DFT results

According to transition-state theory on optB88-vdW//r2SCAN+rVV10 (no better than guessing on published processes), the initial uptake of HfCl4 after the inhibitor iodoethane (100 Pa; a layer with a one-molecule gap in each cell wherever it stays) on bare W(110) versus amorphous SiO2 with 4.1 OH per nm² (precursor at 10 Pa) (remark: r2SCAN+rVV10 missed its lab check on sticking probabilities; first steps on ideal surfaces, not a film's selectivity; one patch of a glass that a learned potential made; the limits are for a further step that takes 1 s or no time; the slab has a lower form; this approach missed its lab check on selectivity; uptake on W(110) may be too high) has a lower bound on log10(r_uptake on W(110) / r_uptake on SiO₂) at 350 °C of -3.0 and an upper bound of log_10(r_W(110)/r_SiO₂), r = uptake rate, at 350 °C of 0.1.